Computed values

Compound & Symmetry & Case & Theory & Remark & Result \\
\hline
NbAuAl2 & P4/mmm & +2% biaxial strain in the (100) plane & rMS-RPBEl & - & DOS within ~0.2 eV of E$_F$ 0.347 states/eV per atom; average Fermi velocity 4.857 10⁵ m/s; E$_{strained}$ − E$_{unstrained}$ 8.707 meV per atom; average in-plane stress (tensile positive) 4.270 GPa \\
MgRhCuGa & F-43m & - & r2SCAN+SOC & - & DOS within ~0.2 eV of E$_F$ 0.421 states/eV per atom; average Fermi velocity 7.525 10⁵ m/s \\
Zr3Ti3CuSe2 & P-62m & - & HSE06 & - & DOS within ~0.2 eV of E$_F$ 0.377 states/eV per atom \\
tetragonal Hf$_3$Mn$_2$Pd & P4/mmm & - & r2SCAN & - & DOS within ~0.2 eV of E$_F$ 0.378 states/eV per atom \\
tetragonal VAg & P4/nmm & P = 16 GPa & PBEsol & - & DOS within ~0.2 eV of E$_F$ 0.962 states/eV per atom; average Fermi velocity 3.162 10⁵ m/s \\
tetragonal Hf$_2$ZrInC & P4/mmm & - & rev-vdW-DF2 & - & DOS within ~0.2 eV of E$_F$ 0.515 states/eV per atom \\
Hf2NbCN2 & Imm2 & - & HISS & - & DOS within ~0.2 eV of E$_F$ 0.236 states/eV per atom \\
GeSi3C3Sn & R3m & - & PBEsol & - & DOS within ~0.2 eV of E$_F$ 0.140 states/eV per atom; VRH shear modulus G 74.78 GPa; Hill Young's modulus E$_H$ 190.6 GPa; elastic stiffness coefficient c$_{11}$ 242.4 GPa; elastic stiffness coefficient c$_{12}$ 60.95 GPa; elastic stiffness coefficient c$_{13}$ 88.30 GPa \\
tetragonal LaCdZnAl$_2$ & I-4m2 & - & r2SCAN & - & DOS within ~0.2 eV of E$_F$ 0.284 states/eV per atom; orientationally averaged unscreened plasma frequency 4.610 eV; free-carrier plasma energy in the ab plane 4.690 eV; c-axis Drude plasma frequency 4.447 eV; direction-averaged resistivity scaling figure of merit (ρ$_{0λ}$) 19.28 10⁻¹⁶ Ω m²; basal-plane resistivity scaling figure of merit (ρ$_{0λ}$) 19.67 10⁻¹⁶ Ω m² \\
Ge4Si3C & Pm & -3.6% biaxial strain in the (100) plane, other dimensions held & optB88-vdW & - & DOS within ~0.2 eV of E$_F$ 0.146 states/eV per atom \\
orthorhombic RuWO$_5$ & Amm2 & - & SCAN & - & DOS within ~0.2 eV of E$_F$ 0.239 states/eV per atom \\
tetragonal TiZr$_2$Si$_2$ & P4/mbm & - & r2SCAN & - & DOS within ~0.2 eV of E$_F$ 0.919 states/eV per atom \\
monoclinic In$_2$PSb & C2/m & - & PBEsol & - & DOS within ~0.2 eV of E$_F$ 0.477 states/eV per atom; average Fermi velocity 7.846 10⁵ m/s; VRH shear modulus G 22.99 GPa; Hill Young's modulus E$_H$ 61.83 GPa; Poisson's ratio (Hill) 0.345; v$_L$ (polycrystal) 3.817 km s⁻¹ \\
cubic LuAl & Pm-3m & uniaxially strained by -1.6% along [001] & optB86b-vdW & - & DOS within ~0.2 eV of E$_F$ 0.410 states/eV per atom; average Fermi velocity 6.358 10⁵ m/s; E$_{strained}$ − E$_{unstrained}$ 0.470 meV per atom; uniaxial stress σ (positive in tension) -0.580 GPa \\
cubic MgScCuSn & F-43m & - & BLYP & doubtful & DOS within ~0.2 eV of E$_F$ 0.379 states/eV per atom; average Fermi velocity 4.356 10⁵ m/s \\
tetragonal VPd & P4/mmm & - & r2SCAN & - & DOS within ~0.2 eV of E$_F$ 0.895 states/eV per atom; average Fermi velocity 3.966 10⁵ m/s \\
tetragonal La$_3$RuZn$_2$ & P4/mmm & (001) in-plane biaxial strain of -1.6% & LDA & - & DOS within ~0.2 eV of E$_F$ 1.068 states/eV per atom \\
trigonal SnWS$_2$Te$_2$ & P3m1 & - & r2SCAN+rVV10+SOC & doubtful & DOS within ~0.2 eV of E$_F$ 0.353 states/eV per atom \\
tetragonal AgCu$_2$ & I4/mmm & - & optB88-vdW & - & DOS within ~0.2 eV of E$_F$ 0.303 states/eV per atom \\
monoclinic Ba$_2$InGa$_3$ & Cm & - & BEEF-vdW & - & DOS within ~0.2 eV of E$_F$ 0.175 states/eV per atom \\
cubic MnPt$_7$ & Fm-3m & - & PBEsol & not the ground state; doubtful: two programs disagree under PBEsol & DOS within ~0.2 eV of E$_F$ 1.238 states/eV per atom; spin polarisation near the Fermi level 8.28 %; max. atomic spin moment m$_s$ 3.997 μ_B \\
AgCo2Al3 & P4/mmm & - & HSE06 & - & DOS within ~0.2 eV of E$_F$ 0.283 states/eV per atom \\
orthorhombic MoAl & Cmmm & - & HSE06 & - & DOS within ~0.2 eV of E$_F$ 0.373 states/eV per atom; average Fermi velocity 9.592 10⁵ m/s \\
tetragonal NbCu$_3$ & P4/nmm & keeping the NbAu$_3$ lattice & HSE06 & - & DOS within ~0.2 eV of E$_F$ 0.505 states/eV per atom \\